Computed values

- (101) surface of α-cristobalite SiO₂ with 4.9 Q³ silanols/nm², band of the wag of CH2 bonded to C and O (the higher in wavenumber of 2 such; one mode per cell) at the reacting site after the step O-HfCl3* + glycol → O-HfCl2(OCH2CH2OH)* + HCl (earlier: HfCl4 binds at O-H and loses Cl as HCl), A_cell = 1.6 nm²: rev-vdW-DF2 (remark: such values missed their lab check in r2SCAN+rVV10; the product may have lower forms) vibrational frequency in the harmonic approximation 1375 cm⁻¹